Simulation summary

a-SiO2 (4.1 OH/nm²), C atom (in C8H11O2Si; bonded to 3 H and O; one of 2 alike) of the adsorbed product of the step O-H* + SiPh(OMe)3 → O-SiPh(OMe)2* + MeOH, coverage = 0.69/nm2 by HSE06 ΔSCF on r2SCAN+rVV10 geometries (remark: its lab check passed, but had no case like this; one small patch, and a learned potential made the glass; the surface is metastable, as it has a lower form; the product may have lower forms) -> binding energy Eb of the carbon 1s level with respect to the vacuum level of the surface without adsorbates (calibrated to one measured line) 292.46 eV